According to ωB97X-D3(BJ), gaseous Cr(CO)4(PF3) (name: tetracarbonyl(trifluorophosphine)chromium) has a net atomic charge of chromium in the Hirshfeld scheme of 0.22 e, a lowest sum of C and O Hirshfeld charges within one carbonyl ligand of -0.11 e, a Hirshfeld charge of the most positive CO ligand of -0.04 e and a PF3 ligand charge (Hirshfeld) of 0.01 e.